DFT results

When Cr7Ge (space group Pm-3) (+0.5% biaxial strain in the (001) plane) is calculated with PET-OMat-S (machine-learned potential), the elastic strain energy is 0.709 meV atom⁻¹ and the average in-plane normal stress (+ tensile, − compressive) is 1.970 GPa.

We ran HSE06+D3 on BeMn2O8 (space group P-3m1) (remark: without LO-TO splitting) and found that its highest phonon wavenumber at q = 0 (without LO–TO splitting) is 1121 cm⁻¹.

When NaAcPb2Se2S2 (space group #44) is calculated with MACE-MPA-0 (machine-learned potential), the heat of formation is -1.18 eV atom⁻¹.

We ran r2SCAN on ordered Cs1.5Rb0.5LiP (space group #6) (+3% uniaxial deformation along [100]) and found that its cell length a is 6.761 Å, its lattice parameter b is 6.299 Å, its lattice parameter c is 6.858 Å, its crystallographic density Dx is 3.342 g/cc, its average nearest-neighbour interatomic distance is 3.033 Å and its shortest center-to-vertex distance in the Cs coordination polyhedron is 3.640 Å.

When Rb2CdF2Br2 (space group #139) is calculated with r2SCAN+D3(BJ), the static k value is 6.1.

When CsCl-type PdIn is calculated with PBEsol, the mean atomic volume is 17.1 Å³ per atom.

We ran PET-OMat-S (machine-learned potential) on ordered Mg0.2Cd0.4Hg0.4Se (space group #160) (remark: without LO-TO splitting) and found that its highest phonon wavenumber at q = 0 (without LO–TO splitting) is 277 cm⁻¹.

We ran SevenNet-0 (machine-learned potential) on Pd2AuSn (space group #225) and found that its heat of formation is -0.40 eV atom⁻¹.

We ran r2SCAN on HfTiNbN3 (space group #107) and found that its mean atomic volume is 10.8 Å³ per atom.

When ZnCdAl4O8 (space group C2/m) is calculated with MACE-MPA-0 (machine-learned potential), the bulk elastic modulus is 186 GPa.

When AuPSe2 (space group #1) is calculated with r2SCAN, the density of electronic states g(E) within roughly 0.4 eV on either side of the Fermi level is 0.173 states/eV per atom.

When Fr2RbBiH3F3 (space group #42) is calculated with N12, the electron effective mass is 1.05 m_e.

We ran HISS on HfZr2Ru3Fe3Si3 (space group #44) and found that its calculated energy band gap is 2.17 eV.

We ran SevenNet-l3i5 (machine-learned potential) on Ni2Ag3 (space group #166) and found that its heat of formation is 0.25 eV atom⁻¹.

We ran r2SCAN on ordered Cs0.5Rb0.5AgSe (space group #99) (remark: without LO-TO splitting) and found that its highest phonon wavenumber at q = 0 (without LO–TO splitting) is 132 cm⁻¹.

We ran r2SCAN on YRh2NiB (space group P4/mmm) (-2% uniaxial strain along [100]) and found that its lattice parameter c is 3.993 Å, its crystallographic density Dx is 8.797 g/cc, its average nearest-neighbour interatomic distance is 2.201 Å, its shortest center-to-vertex distance in the Y coordination polyhedron is 2.860 Å, its distance from Y to its farthest first-shell neighbor is 2.935 Å and its average lateral strain is 0.538 %.

When Sc4GeSe2S (space group P2/m) is calculated with LDA, the heat of formation is -1.71 eV atom⁻¹.

When Sr3Sc2O6 (space group #139) (-2.4% biaxial strain parallel to (001)) is calculated with SevenNet-l3i5 (machine-learned potential), the elastic strain energy is 11.60 meV atom⁻¹ and the average in-plane normal stress (+ tensile, − compressive) is -5.114 GPa.

When CaGeTe2 (space group #166) (under 4 GPa) is calculated with mBJ, the calculated direct gap Eg,dir is 1.571 eV.

We ran r2SCAN on Nb6IrPd (space group #139) and found that its mean atomic volume is 17.1 Å³ per atom.

We ran SevenNet-l3i5 (machine-learned potential) on RbTe (space group #55) and found that its mean atomic volume is 41.8 Å³ per atom.

When MgZrAg (space group #194) is calculated with HSE06, the calculated energy band gap is 0.00 eV.

We ran PBEsol on TiPd2Sb (space group #123) and found that its mean atomic volume is 16.3 Å³ per atom.

We ran PBEsol+SOC on MgCd2Nd (space group #225) and found that its density of electronic states g(E) within roughly 0.4 eV on either side of the Fermi level is 1.708 states/eV per atom, its largest atomic spin magnetic moment is 3.088 μB, its largest magnitude of the atomic orbital moment μL is 2.526 μB and its Mg3Nd–Cd3Nd mixing energy (Fm-3m endmembers as reference) is -87.51 meV atom⁻¹.

We ran PBEsol+DMFT on Ca5VO6 (space group #12) (+2% uniaxial deformation along [010]) (remark: not the ground state) and found that its calculated energy band gap is 3.46 eV.

We ran PBEsol on CsKS (space group P4/nmm) and found that its electron effective mass is 0.30 m_e.

We ran OFR2 on MgIr2Sn2 (space group P-3m1) and found that its calculated energy band gap is 0.00 eV.

When Y3Sc2InN6 (space group C2/m) is calculated with HSE06, the bulk elastic modulus is 183 GPa.

When In3SnGe2Sb3 (space group R3) is calculated with LDA (remark: doubtful: it includes the strain energy of another functional's geometry), the InSnSb–InGeSb mixing energy (P3m1 endmembers as reference) is 6.416 meV atom⁻¹.

When B2NP (space group #115) (-1.2% biaxial strain parallel to (110)) is calculated with PET-OMat-S (machine-learned potential), the mean phonon thermal conductivity κph at a temperature of 300 K is 85.12 W/mK, the κL (⊥ c, 300 K) is 89.63 W/mK, the c-axis phonon thermal conductivity κph at T = 300 K is 76.10 W/mK and the isotopically pure lattice thermal conductivity κ_pure at 300 K, averaged over x, y and z is 90.38 W/mK.

We ran r2SCAN on Sc2ZrZn (space group P4mm) and found that its heat of formation is -0.16 eV atom⁻¹.

When MoHf2C3 (space group #156) is calculated with OFR2, the heat of formation is -0.18 eV atom⁻¹.